Computed values

Compound; Symmetry; Method; Largest atomic moment [μB]; Magnetisation [T]; Lead of parallel spins over the best other order [meV per magnetic atom]
Lu2MnO4; Cccm; r²SCAN+U; 4.35; 0.00; -20.2